Calculated properties

When a slab model of the monoclinic Hf0.5Zr0.5O2 (001) surface (P21/c, free-standing, 6 cation layers) (Hf and Zr in alternate planes, 2×1 cell, bare, doped with 1 La for Hf and 1 interstitial H per 53 Å² cell, dopants in the second cation layer at the face with the lower vacuum level before doping) is calculated with r2SCAN+rVV10 (remark: not checked against measurements; includes a move of the H to the surface), the ΔE_sol (host + hexagonal La2O3 + H2O → doped host + monoclinic HfO2) is 0.141 eV per La and the change in vacuum level difference upon doping (initially higher-E_vac face minus initially lower-E_vac face) is 0.29 eV.
When a substrate-free TiO2 film (tetragonal rutile, P42/mnm) with (110) orientation and 6 layers of cations (2×1 cell, bare, 1 La_Ti + 1 H_i per 38 Å² cell, dopants in the outermost cation layer) is calculated with LDA on r2SCAN+rVV10 geometries (remark: not checked against measurements), the solution energy (taking up hexagonal La2O3 and H2O and giving off rutile TiO2) is -0.554 eV per La and the change in vacuum-level discontinuity on dopant incorporation (surface near the dopants minus remote surface) is -2.62 eV.
We ran LDA on r2SCAN+rVV10 geometries on a slab model of the monoclinic HfO2 (-111) surface (P21/c, free-standing, 6 cation layers) (no surface passivation, La incorporated on Hf sites of the second cation layer from the top, 2 per 44 Å² cell along with 1 oxygen vacancy) (remark: not checked against measurements; includes a move of the O vacancy to the surface) and found that its solution energy (hexagonal La2O3 consumed, monoclinic HfO2 formed) is 0.488 eV per La and its change in vacuum-level discontinuity on dopant incorporation (surface near the dopants minus remote surface) is -0.02 eV.
When a freestanding (001)-oriented antipolar Pbca ZrO2 thin film with a thickness of 6 cation layers (indexed on a 10.1 × 5.3 × 5.1 Å cell, bare, doped with 1 La for Zr and 1 interstitial H per 53 Å² cell, dopants in the middle layers) is calculated with r2SCAN on r2SCAN+rVV10 geometries (remark: not checked against measurements; includes a rearrangement of a face), the ΔE_sol (host + hexagonal La2O3 + H2O → doped host + monoclinic ZrO2) is 0.358 eV per La and the absolute difference in vacuum-level step between the doped and undoped films is 0.48 eV.